Calculations on the formation of Rh(CO)₂* and CH₂CHCH₂* from Rh(CH₂CHCH₂)(CO)₂* on the (111) facet of Rh already carrying 2.0 CH₂CHCH₂* per nm² (1.01 nm² cell) with rev-vdW-DF2 (remark: the layer rearranges into a higher form than its reference, and a lower one may exist; DFT didn't follow the whole path) yield a Rh-C distance in the transition state (breaking bond) of 2.12 Å, a magnitude of the transition state's imaginary frequency (rigid slab) of 111 cm-1, a net Bader charge on the adsorbate in the transition state of -0.55 e and a zero-point correction to the forward barrier of -0.10 eV.
With transition-state theory on RPBE//r2SCAN+rVV10, we obtain for the ligand transfer F* + SiI4 → I* + SiFI3, which hands I to a top Hf atom (originally bonded to 6 F) on (100) HfF₄ surface (1.52 nm² cell) (remark: r2SCAN+rVV10 missed its lab check on barriers) a log10 of the rate of crossing the barrier in s⁻¹ (from the gas at 1 Torr, per free site, 150 °C) of -25.3, a log10 of the rate of crossing the barrier in s⁻¹ (from the gas at 1 Torr, per free site, 250 °C) of -20.7 and a log10 of the rate of crossing the barrier in s⁻¹ (from the gas at 1 Torr, per free site, 350 °C) of -17.5.
With RPBE//rev-vdW-DF2, we obtain for the reaction Hf(NH3)CpCl* → Hf(NH2)CpCl* + H* on Hf/N-terminated HfN(100) (remark: this method puts whole depositions too far uphill) a reaction energy (each species adsorbed separately) of -1.74 eV.
With optB88-vdW//rev-vdW-DF2, we obtain for Ir(CH2CHCH) adsorbed on Si-terminated IrSi(011) (axes b < a < c) precovered with 15.3 Si per nm² (1.57 nm² cell) (remark: the same calculation in rev-vdW-DF2 missed its lab check on clean surfaces; the surface itself rearranges; the layer is metastable) a formation energy (against Ir(s), CH4(g) and H2(g)) of 1.46 eV.
With PBEsol on HSE06 geometries, we obtain for the Hf_Al-Nᵢ associate in aluminum nitride (AlN) (charge +1, spin 1/2, about C1 symmetry, nucleus: Al with 4 N at 1.86 to 1.89 Å, 5.21 Å from the atom with the most spin) (remark: the isotropic part lacks core polarization) an isotropic ²⁷Al hyperfine coupling a of 8.18 MHz and an axial ²⁷Al hyperfine coupling b (A∥ = a + 2b) of 1.16 MHz.
Calculations on a silver-for-beryllium substitution in wurtzite beryllium oxide (P6_3mc) with DD-RSH-CAM (remark: the carriers may be the host's own; a charge may not be stable; a further charge may be stable; this method missed its lab check) yield a highest stable charge of 3 e.
Calculations on the P_N-Nᵢ associate in gallium nitride (GaN) (charge -1, C1 symmetry) with RPBE at r2SCAN's lattice yield a bond length P-N (at the defect) of 1.698 Å.
Calculations on the Hf_Zr-Ta_Zr associate in monoclinic zirconia (charge 0, spin 1/2, about C1 symmetry) with PBEsol on HSE06 geometries yield a net spin on all the Hf atoms of 0.00 electrons, a net spin on all the O atoms of 0.28 electrons, a net spin on all the Ta atoms of 0.47 electrons and a net spin on all the Zr atoms of 0.25 electrons.
Calculations on initially clean amorphous Al₂O₃ after adsorption of 14.4 HCl/nm² (1.11 nm² cell) with r2SCAN+rVV10 (remark: a rebuilt layer, which a real surface needn't reach; from a provisional projection; one patch of a glass that a learned potential made) yield a mean Cl-Al ICOHP (added Cl bonded to 1 Al) of -6.70 eV and a mean Cl-Al bond order ICOBI (added Cl bonded to 1 Al) of 0.78.
Calculations on SiH₃CH₃(ads) → CH₃(ads) + SiH₃(ads) on iPr-dad-precovered Ni/Si-terminated NiSi(111) (0.6 iPr-dad per nm²) (1.54 nm² cell, iPr-dad: 1,4-diisopropyl-1,4-diazabutadiene) with harmonic transition-state theory on rev-vdW-DF2 (remark: this method missed its lab check on clean surfaces' barriers; a lower path, on which other bonds change too, may exist) yield a log10 of the backward rate constant in s⁻¹ (300 °C, per site at unit coverages) of -13.1 and a log10 of the reaction probability per collision from the gas (300 °C, if the layer doesn't block it) of -14.9.
With LDA on r2SCAN+rVV10 geometries, we obtain for a vacant O site at the 180° domain wall lying in the (010) plane of the polar o-phase (Pca2₁) of HfO₂ (with the tetragonal pattern kept and the polar layers in register, at -2% biaxial strain across the polar axis, charge 0, defect at (0.25, 0.75, 0.25) of the non-polar parent's cell, 3-fold O site, one defect per 52 Å² of wall) (remark: not checked against measurements) a binding energy to the wall (positive if they attract) of 0.061 eV and a size of its energy difference between the two domains of 0.000 eV.
Calculations on a suspended (111)-oriented film, 1.24 nm in thickness, of cubic nickel disilicide (NiSi₂) (Fm3̄m) (12 atomic layers, both faces Si-terminated and cut 0.78 Å above the next Ni layer, with 8 N atoms/nm² adsorbed in an ordered layer on the top face) with RPBE on rescaled r2SCAN geometries (remark: this method missed its lab check on elements' work functions) yield a work function (mean of the top and bottom faces) of 5.40 eV.
With HSE06, we obtain for H_i near the interface of Al₀.₂₅Ga₀.₇₅N grown pseudomorphically on GaN(0001) (5.3 Å into the GaN from interface 1, the Ga face, (0001), of GaN against Al0.25Ga0.75N, bonded to 1 N at charge +1, bonded to 3 Ga at charge -1, Fermi level at the VBM of GaN, against H2 molecules) (remark: one site in one model; its depth differs with its charge; not checked against measurements) a formation energy (charge +1) of -0.71 eV.
Calculations on inward diffusion of F at the Si/Ti-terminated Ti5Si3(0001) surface (the most weakly bound atom of an adsorbed layer of 4.2 F atoms/nm² (2 per cell), with the others left on the surface, from its most stable site up to 2.15 Å deep to that 2.15 to 4.3 Å deep) with BEEF-vdW on rescaled rev-vdW-DF2 geometries (remark: not checked against measurements; run without spin, though it may be magnetic) yield an overall barrier (without zero-point energy) of 1.58 eV.
With HISS, we obtain for a Si vacancy near the SiO₂/4H-SiC(112̄0) interface (0.7 Å into the 4H-SiC from interface 2, at a site bonded to 3 C + 1 O) (remark: one site in one model; the defect moves or rebonds away from this site; includes a wider rearrangement of the stack; its rebonding leaves an atom further out short of a bond; a broken-symmetry spin state; the same calculation in HSE06 missed its lab check) an effective correlation energy U (charge 0) of -1.02 eV and an effective correlation energy U (charge -1) of 0.99 eV.
With r2SCAN+rVV10//rev-vdW-DF2, we obtain for the conversion of adsorbed NH₃ to adsorbed NH₂ plus adsorbed hydrogen on Ru(101̄5) covered beforehand by 1.2 DMPD per nm² (1.69 nm² cell, dmpd: 2,4-dimethylpentadienyl) (remark: not checked against measurements) a reaction energy (each species adsorbed separately) of -0.56 eV.